face-centered cubic Co, vacancy | DFT-PBEsol | change in total magnetic moment due to the defect -1.1 μ_B